DFT results

| crystal | space group | case | functional | lowest optical phonon at the zone centre (negative if imaginary) [cm⁻¹] |
|---|---|---|---|---|
| Ag2Au | I4/mmm, tetragonal | +1% biaxial strain parallel to (001) | MACE-MPA-0 (machine-learned potential) | 73.23 |
| AgPS | Pnma, orthorhombic | -1.2% biaxial strain parallel to (001) | r²SCAN | 12.12 |